Calculated properties

VRaSeS2 (Amm2) by r2SCAN+rVV10 → electrons per atom (filled shells, V 3d) 3.7, band centre from the Fermi level (filled shells, V 3d) -2.40 eV, electrons per atom (filled shells, Se 4p) 4.8, band centre from the Fermi level (filled shells, Se 4p) -2.43 eV, electrons per atom (filled shells, S 3p) 4.8, band centre from the Fermi level (filled shells, S 3p) -2.82 eV
LaMgRhIn3 intermetallic (Pmma) by r2SCAN → electrons per atom (filled shells, La 5d) 2.2, band centre from the Fermi level (filled shells, La 5d) -2.09 eV, electrons per atom (filled shells, La 4f) 0.2, band centre from the Fermi level (filled shells, La 4f) -1.25 eV, electrons per atom (filled shells, Rh 4d) 8.5, band centre from the Fermi level (filled shells, Rh 4d) -2.23 eV
SnHg7P4Br6 (P213) by r2SCAN+rVV10 → electrons per atom (filled shells, Hg 5d) 9.9, band centre from the valence band top (filled shells, Hg 5d) -6.20 eV, electrons per atom (filled shells, Sn 5s) 1.9, band centre from the valence band top (filled shells, Sn 5s) -4.73 eV, electrons per atom (filled shells, Sn 5p) 1.6, electrons per atom (filled shells, P 3p) 4.0
VCr2Co5 intermetallic (I4/mmm) by r2SCAN → electrons per atom (filled shells, V 3d) 4.0, band centre from the Fermi level (filled shells, V 3d) -2.70 eV, electrons per atom (filled shells, Cr 3d) 5.1, band centre from the Fermi level (filled shells, Cr 3d) -2.22 eV, electrons per atom (filled shells, Co 3d) 7.8, band centre from the Fermi level (filled shells, Co 3d) -2.72 eV
titanium copper silicide TiCu2Si2 (I4/mmm) by r2SCAN → electrons per atom (filled shells, Ti 3d) 3.1, band centre from the Fermi level (filled shells, Ti 3d) -2.25 eV, electrons per atom (filled shells, Cu 3d) 9.7, band centre from the Fermi level (filled shells, Cu 3d) -4.66 eV, electrons per atom (filled shells, Si 3p) 3.3, band centre from the Fermi level (filled shells, Si 3p) -4.74 eV
C15H9Br2NO3 (P-1) by r2SCAN+rVV10 → electrons per atom (filled shells, C 2p) 2.7, band centre from the valence band top (filled shells, C 2p) -4.87 eV, electrons per atom (filled shells, H 1s) 0.7, band centre from the valence band top (filled shells, H 1s) -5.67 eV, electrons per atom (filled shells, O 2p) 4.3, band centre from the valence band top (filled shells, O 2p) -4.09 eV
CaLaPt4 intermetallic (F-43m) by r2SCAN → electrons per atom (filled shells, La 5d) 2.4, band centre from the Fermi level (filled shells, La 5d) -3.16 eV, electrons per atom (filled shells, La 4f) 0.2, band centre from the Fermi level (filled shells, La 4f) -2.52 eV, electrons per atom (filled shells, Pt 5d) 9.0, band centre from the Fermi level (filled shells, Pt 5d) -3.37 eV
sodium zirconium vanadium fluoride NaZr2VF11 (C2/m) by r2SCAN+U → electrons per atom (filled shells, Zr 4d) 1.5, band centre from the valence band top (filled shells, Zr 4d) -7.52 eV, electrons per atom (filled shells, V 3d) 3.3, band centre from the valence band top (filled shells, V 3d) -0.63 eV, electrons per atom (filled shells, F 2p) 5.6, band centre from the valence band top (filled shells, F 2p) -6.37 eV
Lu3As2Se (P-3m1) by r2SCAN → electrons per atom (filled shells, Lu 5d) 2.1, electrons per atom (filled shells, Lu 4f) 14, band centre from the Fermi level (filled shells, Lu 4f) -6.03 eV, electrons per atom (filled shells, As 4s) 1.4, band centre from the Fermi level (filled shells, As 4s) -11.74 eV, electrons per atom (filled shells, As 4p) 3.9
Pu2O2Cl5 (Cmmm) by r2SCAN+U → electrons per atom (filled shells, Pu 6d) 1.5, band centre from the Fermi level (filled shells, Pu 6d) -3.22 eV, electrons per atom (filled shells, Pu 5f) 4.7, band centre from the Fermi level (filled shells, Pu 5f) -2.16 eV, electrons per atom (filled shells, O 2p) 4.4, band centre from the Fermi level (filled shells, O 2p) -3.40 eV
calcium scandium molybdenum oxide CaSc2MoO6 (P1) by r2SCAN+U → electrons per atom (filled shells, Sc 3d) 1.2, band centre from the valence band top (filled shells, Sc 3d) -3.73 eV, electrons per atom (filled shells, Mo 4d) 3.7, band centre from the valence band top (filled shells, Mo 4d) -3.55 eV, electrons per atom (filled shells, O 2p) 5.0, band centre from the valence band top (filled shells, O 2p) -3.27 eV
BaCaPd8B2 (P6/mmm) by r2SCAN → electrons per atom (filled shells, Ba 5p) 6.0, band centre from the Fermi level (filled shells, Ba 5p) -12.89 eV, electrons per atom (filled shells, Pd 4d) 9.3, band centre from the Fermi level (filled shells, Pd 4d) -2.88 eV, electrons per atom (filled shells, B 2p) 2.4, band centre from the Fermi level (filled shells, B 2p) -4.50 eV
cesium potassium copper arsenide CsK2Cu3As2 (R-3m) by r2SCAN+rVV10 → electrons per atom (filled shells, As 4s) 1.7, band centre from the valence band top (filled shells, As 4s) -10.22 eV, electrons per atom (filled shells, As 4p) 4.5, band centre from the valence band top (filled shells, As 4p) -1.95 eV
yttrium scandium antimonide Y2Sc3Sb2 (C2/m) by r2SCAN+rVV10 → electrons per atom (filled shells, Sb 5p) 3.9, band centre from the Fermi level (filled shells, Sb 5p) -3.39 eV
Y3Ni8In intermetallic (R3m) by r2SCAN → electrons per atom (filled shells, In 5p) 2.3, band centre from the Fermi level (filled shells, In 5p) -3.55 eV
BaAgAu10 (Pmmm) by r2SCAN → electrons per atom (filled shells, Ba 5p) 6.0, band centre from the Fermi level (filled shells, Ba 5p) -13.77 eV, electrons per atom (filled shells, Ag 4d) 9.9, band centre from the Fermi level (filled shells, Ag 4d) -4.00 eV, electrons per atom (filled shells, Au 5d) 9.8, band centre from the Fermi level (filled shells, Au 5d) -4.40 eV
CaRhZnGa2 intermetallic (I-4m2) by r2SCAN → electrons per atom (filled shells, Ga 4p) 2.7, band centre from the Fermi level (filled shells, Ga 4p) -2.77 eV
radium strontium lead oxide RaSrPb2O6 (Pmc21) by r2SCAN → electrons per atom (filled shells, Pb 6s) 0.9, band centre from the valence band top (filled shells, Pb 6s) -6.72 eV, electrons per atom (filled shells, Pb 6p) 0.9, band centre from the valence band top (filled shells, Pb 6p) -2.99 eV, electrons per atom (filled shells, O 2p) 5.1, band centre from the valence band top (filled shells, O 2p) -1.35 eV
cesium thallium gallium fluoride Cs2TlGa3F12 (R-3m) by r2SCAN → electrons per atom (filled shells, Cs 5p) 5.9, band centre from the valence band top (filled shells, Cs 5p) -5.81 eV, electrons per atom (filled shells, Tl 6s) 1.9, band centre from the valence band top (filled shells, Tl 6s) -1.48 eV, electrons per atom (filled shells, Tl 6p) 0.4, band centre from the valence band top (filled shells, Tl 6p) -3.16 eV
Sn2Cs3I4Br3 (Imm2) by r2SCAN+rVV10 → electrons per atom (filled shells, Cs 5p) 6.0, band centre from the valence band top (filled shells, Cs 5p) -9.08 eV, electrons per atom (filled shells, Sn 5s) 1.9, band centre from the valence band top (filled shells, Sn 5s) -6.22 eV, electrons per atom (filled shells, Sn 5p) 1.7, electrons per atom (filled shells, I 5p) 5.5
FeAl (R-3m) by r2SCAN → electrons per atom (filled shells, Fe 3d) 6.8, band centre from the Fermi level (filled shells, Fe 3d) -2.72 eV, electrons per atom (filled shells, Al 3p) 2.4, band centre from the Fermi level (filled shells, Al 3p) -4.02 eV
KHC4O4Cl2 (P1) by r2SCAN → electrons per atom (filled shells, K 3p) 6.0, band centre from the valence band top (filled shells, K 3p) -11.54 eV, electrons per atom (filled shells, H 1s) 0.4, band centre from the valence band top (filled shells, H 1s) -8.74 eV, electrons per atom (filled shells, C 2p) 2.1, band centre from the valence band top (filled shells, C 2p) -5.64 eV
Y6P3SeS2 (C2/m) by r2SCAN → electrons per atom (filled shells, Y 4d) 2.0, electrons per atom (filled shells, P 3p) 4.0, band centre from the Fermi level (filled shells, P 3p) -3.40 eV, electrons per atom (filled shells, Se 4p) 4.7, band centre from the Fermi level (filled shells, Se 4p) -4.85 eV, electrons per atom (filled shells, S 3p) 4.7
K2U2NpS6 (C2/m) by r2SCAN+rVV10 → electrons per atom (filled shells, K 3p) 6.0, band centre from the Fermi level (filled shells, K 3p) -14.77 eV, electrons per atom (filled shells, U 6d) 2.2, electrons per atom (filled shells, U 5f) 3.0, band centre from the Fermi level (filled shells, U 5f) -0.82 eV, electrons per atom (filled shells, Np 6d) 1.9
ordered Sn0.5Ge0.5P (Ima2) by r2SCAN → electrons per atom (filled shells, Sn 5s) 1.5, band centre from the Fermi level (filled shells, Sn 5s) -7.33 eV, electrons per atom (filled shells, Sn 5p) 2.1, electrons per atom (filled shells, Ge 4s) 1.6, band centre from the Fermi level (filled shells, Ge 4s) -8.26 eV, electrons per atom (filled shells, Ge 4p) 2.3
MnCoGa2 intermetallic (P4/mmm) by r2SCAN → electrons per atom (filled shells, Ga 4p) 2.5, band centre from the Fermi level (filled shells, Ga 4p) -4.26 eV
Ca8Pd2Zn intermetallic (Cm) by r2SCAN → electrons per atom (filled shells, Pd 4d) 9.7, band centre from the Fermi level (filled shells, Pd 4d) -3.02 eV, electrons per atom (filled shells, Zn 3d) 10, band centre from the Fermi level (filled shells, Zn 3d) -7.13 eV
SrIn5Ga2 intermetallic (Immm) by r2SCAN → electrons per atom (filled shells, Ga 4p) 2.2, band centre from the Fermi level (filled shells, Ga 4p) -3.24 eV
YPd4In (F-43m) by r2SCAN → electrons per atom (filled shells, Y 4d) 2.0, band centre from the Fermi level (filled shells, Y 4d) -2.85 eV, electrons per atom (filled shells, Pd 4d) 9.3, band centre from the Fermi level (filled shells, Pd 4d) -3.06 eV, electrons per atom (filled shells, In 5s) 1.2, band centre from the Fermi level (filled shells, In 5s) -5.75 eV
zirconium palladium carbide Zr3PdC (Cmcm) by r2SCAN → electrons per atom (filled shells, Zr 4d) 2.9, band centre from the Fermi level (filled shells, Zr 4d) -2.05 eV, electrons per atom (filled shells, Pd 4d) 9.2, band centre from the Fermi level (filled shells, Pd 4d) -3.72 eV, electrons per atom (filled shells, C 2p) 3.3, band centre from the Fermi level (filled shells, C 2p) -3.00 eV
Zr2CuGa3 intermetallic (Cm) by r2SCAN → electrons per atom (filled shells, Zr 4d) 3.1, band centre from the Fermi level (filled shells, Zr 4d) -1.99 eV, electrons per atom (filled shells, Cu 3d) 9.6, band centre from the Fermi level (filled shells, Cu 3d) -3.55 eV, electrons per atom (filled shells, Ga 4s) 1.0, band centre from the Fermi level (filled shells, Ga 4s) -7.19 eV
strontium cadmium iridium oxide Sr3CdIrO6 (R-3c) by r2SCAN → electrons per atom (filled shells, Cd 4d) 9.9, band centre from the valence band top (filled shells, Cd 4d) -8.29 eV, electrons per atom (filled shells, Ir 5d) 6.7, band centre from the valence band top (filled shells, Ir 5d) -3.57 eV, electrons per atom (filled shells, O 2p) 5.2, band centre from the valence band top (filled shells, O 2p) -3.56 eV